Simulation summary

| Compound | Case | Theory | Remark | Result |
|---|---|---|---|---|
| amorphous mixed oxide of indium, gallium and zinc in the atomic proportions 1:4:1 | O atom (bonded to 3 Ga; 2.80 Å from the defect) at interstitial H (charge -1; as a hydroxyl; nearest metals Ga at 2.3 Å, Ga at 2.4 Å, Ga at 2.6 Å, Ga at 2.7 Å and Ga at 2.8 Å) | LAK on r2SCAN geometries | such values missed their lab check; a learned potential made the glass; metals trap two of the electrons, and in HSE06 such forms are almost never as stable as charge +1; includes a lasting rearrangement of the glass | quadrupole coupling C_Q of ¹⁷O 2.97 MHz |
| amorphous oxide of In and Ga in the atomic ratio 1:2 | O atom (bonded to 2 In and 2 Ga; to 1 In and 2 Ga without the defect; 2.43 Å from the defect) at an O vacancy holding one H (charge +1; as H on metal; the missing O was bonded to 3 Ga; nearest metals Ga at 1.7 Å, Ga at 1.9 Å, Ga at 2.2 Å, In at 3.2 Å and Ga at 3.7 Å) | HSE06 on r2SCAN geometries | such values missed their lab check; a learned potential made the glass; includes a lasting rearrangement of the glass | quadrupole coupling C_Q of ¹⁷O -2.62 MHz |
| amorphous oxide of In and Zn in the atomic ratio 1:5 | O atom (bonded to 4 Zn at 1.92 to 2.18 Å), defect-free, quenched sample 5 | HSE06 on r2SCAN geometries | such values missed their lab check; a learned potential made the glass | quadrupole coupling C_Q of ¹⁷O 5.30 MHz |
| amorphous mixed oxide of indium, gallium and zinc in the atomic proportions 2:1:3 | O atom (bonded to 2 In, 1 Ga and 1 Zn; 2.85 Å from the defect) at an O vacancy (charge +2; the missing O was bonded to 2 In and 2 Zn; nearest metals In at 2.4 Å, In at 2.4 Å, Zn at 2.6 Å, Zn at 3.4 Å and Zn at 3.5 Å) | LAK on r2SCAN geometries | such values missed their lab check; a learned potential made the glass | quadrupole coupling C_Q of ¹⁷O 1.85 MHz |
| amorphous mixed oxide of indium, gallium and zinc in the atomic proportions 2:3:1 | O atom (bonded to 1 In and 2 Ga; to 3 In and 1 Ga without the defect; 2.57 Å from the defect) at interstitial H (charge -1; as H on metal; nearest metals In at 1.8 Å, Ga at 1.9 Å, In at 2.5 Å, Zn at 2.6 Å and In at 3.2 Å) | r2SCAN | such values missed their lab check; a learned potential made the glass; usually not the lowest form at this charge | quadrupole coupling C_Q of ¹⁷O -3.94 MHz; field-gradient asymmetry η 0.89 |
| amorphous oxide of In and Ga in the atomic ratio 2:1 | O atom (bonded to 3 In and 1 Ga at 1.96 to 2.34 Å), defect-free, quenched sample 8 | r2SCAN | such values missed their lab check; a learned potential made the glass | quadrupole coupling C_Q of ¹⁷O 3.00 MHz; field-gradient asymmetry η 0.78 |
| low-density a-InGaZnO₄ (ρ = 5.24 g/cm³) | O atom (bonded to 1 Ga and 2 Zn; 2.98 Å from the defect) at an O vacancy (charge +2; the missing O was bonded to 1 In, 1 Ga and 1 Zn; nearest metals Ga at 2.4 Å, In at 2.5 Å, Zn at 2.6 Å, Ga at 2.8 Å and Zn at 3.3 Å) | HSE06 on r2SCAN geometries | such values missed their lab check; a learned potential made the glass; the sign means little, as η is near 1 | quadrupole coupling C_Q of ¹⁷O -3.85 MHz |
| non-crystalline Ga₂O₃ | O atom (bonded to 4 Ga at 1.93 to 2.20 Å), defect-free, quenched sample 8 | r2SCAN | such values missed their lab check; a learned potential made the glass | quadrupole coupling C_Q of ¹⁷O -2.22 MHz; field-gradient asymmetry η 0.17 |
| amorphous oxide of In and Zn in the atomic ratio 5:1 | O atom (bonded to 3 In and 1 Zn; 3.65 Å from the defect) at an O vacancy (charge +2; the missing O was bonded to 3 In and 1 Zn; nearest metals Zn at 2.1 Å, In at 2.4 Å, In at 2.5 Å, In at 2.6 Å and In at 3.1 Å) | r2SCAN | such values missed their lab check; a learned potential made the glass; the sign means little, as η is near 1 | quadrupole coupling C_Q of ¹⁷O 3.69 MHz; field-gradient asymmetry η 0.94 |
| amorphous oxide of Ga and Zn in the atomic ratio 1:5 | O atom (bonded to 4 Zn; 2.74 Å from the defect) at an O vacancy holding one H (charge -1; as H on metal; the missing O was bonded to 4 Zn; nearest metals Zn at 1.6 Å, Zn at 1.8 Å, Zn at 1.8 Å, Zn at 2.5 Å and Zn at 3.4 Å) | HSE06 on r2SCAN geometries | such values missed their lab check; a learned potential made the glass; metals trap two of the electrons, and in HSE06 such forms are almost never as stable as charge +1 | quadrupole coupling C_Q of ¹⁷O -2.87 MHz |
| amorphous oxide of In and Zn in the atomic ratio 2:1 | O atom (bonded to 4 Zn; 3.52 Å from the defect) at an O vacancy (charge +2; the missing O was bonded to 1 In and 3 Zn; nearest metals Zn at 1.9 Å, Zn at 2.3 Å, Zn at 2.4 Å, In at 2.5 Å and In at 3.3 Å) | r2SCAN | such values missed their lab check; a learned potential made the glass | quadrupole coupling C_Q of ¹⁷O 2.62 MHz; field-gradient asymmetry η 0.62 |
| amorphous Ga-Zn oxide (Ga:Zn = 1:2) | O atom (bonded to 1 Ga and 2 Zn; 3.42 Å from the defect) at an O vacancy holding one H (charge -1; as H on metal; the missing O was bonded to 3 Ga; nearest metals Ga at 1.5 Å, Ga at 1.9 Å, Ga at 2.0 Å, Zn at 2.5 Å and Zn at 3.4 Å) | HSE06 on r2SCAN geometries | such values missed their lab check; a learned potential made the glass; it may ionize in a larger cell; metals trap two of the electrons, and in HSE06 such forms are almost never as stable as charge +1 | quadrupole coupling C_Q of ¹⁷O 5.46 MHz |
| amorphous oxide of Ga and Zn in the atomic ratio 1:1 | O atom (bonded to 1 Ga and 3 Zn at 1.92 to 2.18 Å), defect-free, quenched sample 4 | HSE06 on r2SCAN geometries | such values missed their lab check; a learned potential made the glass | quadrupole coupling C_Q of ¹⁷O -2.57 MHz |
| amorphous mixed oxide of indium, gallium and zinc in the atomic proportions 1:2:1 | O atom (bonded to 3 Ga at 1.86 to 1.92 Å), defect-free, quenched sample 6 | r2SCAN | such values missed their lab check; a learned potential made the glass | quadrupole coupling C_Q of ¹⁷O 6.17 MHz; field-gradient asymmetry η 0.19 |
| amorphous mixed oxide of indium, gallium and zinc in the atomic proportions 1:3:2 | O atom (bonded to 2 Ga and 2 Zn; 3.13 Å from the defect) at an O vacancy holding two H (charge +2; as one H on metal and a hydroxyl; the missing O was bonded to 1 Ga and 3 Zn; nearest metals Zn at 1.8 Å, Zn at 1.9 Å, Ga at 2.2 Å, Zn at 2.9 Å and Ga at 3.3 Å) | HSE06 on r2SCAN geometries | such values missed their lab check; a learned potential made the glass | quadrupole coupling C_Q of ¹⁷O 3.44 MHz |
| amorphous oxide of Ga and Zn in the atomic ratio 5:1 | O atom (bonded to 2 Ga and 1 Zn at 1.81 to 1.94 Å) (the higher in coupling of 2 such), defect-free, quenched sample 5 | r2SCAN | such values missed their lab check; a learned potential made the glass | quadrupole coupling C_Q of ¹⁷O 5.68 MHz; field-gradient asymmetry η 0.48 |
| amorphous mixed oxide of indium, gallium and zinc in the atomic proportions 5:1:6 | O atom (bonded to 1 In and 2 Zn at 1.86 to 2.12 Å), defect-free, quenched sample 5 | r2SCAN | such values missed their lab check; a learned potential made the glass | quadrupole coupling C_Q of ¹⁷O 4.97 MHz; field-gradient asymmetry η 0.32 |
| amorphous mixed oxide of indium, gallium and zinc in the atomic proportions 10:1:1 | O atom (bonded to 3 In and 1 Ga; 2.79 Å from the defect) at an O vacancy (charge 0; the missing O was bonded to 2 Ga and 1 Zn; nearest metals Ga at 1.5 Å, Ga at 1.7 Å, Zn at 2.1 Å, Ga at 3.2 Å and In at 3.5 Å) | r2SCAN | such values missed their lab check; a learned potential made the glass; it may ionize in a larger cell | quadrupole coupling C_Q of ¹⁷O -2.38 MHz; field-gradient asymmetry η 0.33 |
| amorphous oxide of In and Ga in the atomic ratio 1:1 | O atom (bonded to 2 In and 1 Ga at 1.86 to 2.18 Å), defect-free, quenched sample 5 | r2SCAN | such values missed their lab check; a learned potential made the glass | quadrupole coupling C_Q of ¹⁷O 5.44 MHz; field-gradient asymmetry η 0.13 |
| amorphous oxide of In and Ga in the atomic ratio 1:5 | O atom (bonded to 1 In and 2 Ga; 3.32 Å from the defect) at interstitial H (charge +1; as a hydroxyl; nearest metals Ga at 2.5 Å, Ga at 2.6 Å, In at 2.7 Å, Ga at 3.2 Å and Ga at 3.4 Å) | r2SCAN | such values missed their lab check; a learned potential made the glass; includes a lasting rearrangement of the glass | quadrupole coupling C_Q of ¹⁷O 4.71 MHz; field-gradient asymmetry η 0.57 |
| amorphous oxide of Ga and Zn in the atomic ratio 2:1 | O atom (bonded to 2 Ga and 1 Zn at 1.82 to 1.98 Å) (the lower in coupling of 2 such), defect-free, quenched sample 8 | HSE06 on r2SCAN geometries | such values missed their lab check; a learned potential made the glass | quadrupole coupling C_Q of ¹⁷O 5.49 MHz |
| amorphous In-Zn oxide (In:Zn = 1:3) | O atom (bonded to 1 In and 3 Zn; 3.58 Å from the defect) at interstitial H (charge -1; as a hydroxyl; nearest metals Zn at 2.4 Å, Zn at 2.9 Å, In at 2.9 Å, Zn at 2.9 Å and In at 3.0 Å) | LAK on r2SCAN geometries | such values missed their lab check; a learned potential made the glass; it may ionize in a larger cell; metals trap two of the electrons, and in HSE06 such forms are almost never as stable as charge +1; includes a lasting rearrangement of the glass | quadrupole coupling C_Q of ¹⁷O 2.47 MHz |
| amorphous oxide of In and Zn in the atomic ratio 1:2 | O atom (bonded to 4 Zn at 1.90 to 1.98 Å), defect-free, quenched sample 5 | HSE06 on r2SCAN geometries | such values missed their lab check; a learned potential made the glass | quadrupole coupling C_Q of ¹⁷O 2.00 MHz |
| amorphous In-Ga-Zn oxide (In:Ga:Zn = 4:1:1) | O atom (bonded to 3 In and 1 Zn at 2.02 to 2.47 Å), defect-free, quenched sample 6 | HSE06 on r2SCAN geometries | such values missed their lab check; a learned potential made the glass | quadrupole coupling C_Q of ¹⁷O 2.53 MHz |
| amorphous mixed oxide of indium, gallium and zinc in the atomic proportions 3:2:1 | O atom (bonded to 2 In and 1 Ga at 1.82 to 2.27 Å), defect-free, quenched sample 6 | HSE06 on r2SCAN geometries | such values missed their lab check; a learned potential made the glass | quadrupole coupling C_Q of ¹⁷O 5.46 MHz |